{"formula": "CH3CH(CH3)N adsorbed on Al/Ni-terminated NiAl(110)", "xc": "rev-vdW-DF2", "shortest N–Al bond length between adsorbate and surface [Å]": 1.91, "shortest N–Ni bond length between adsorbate and surface [Å]": 1.99, "internal C-C bond length of the adsorbate [Å]": 1.53, "adsorbate C–N bond length [Å]": 1.48}
{"formula": "N adatom on clean α-Al₂O₃(0001)", "case": "surface concentration 0.73E14 cm-2", "xc": "r²SCAN+rVV10", "shortest bond from adsorbate N to surface Al [Å]": 1.89, "shortest bond from adsorbate N to surface O [Å]": 1.50}